With DFT (LDA), we obtain for C18H8N4O2 (C2/m) (at 1 GPa) a theoretical band gap of 1.2 eV.
With DFT-HSE06, we obtain for Ga3AgPtPd3La2 (Cm, no. 8) ((001) biaxial strain, ε = -2%) a theoretical band gap of 0.0 eV.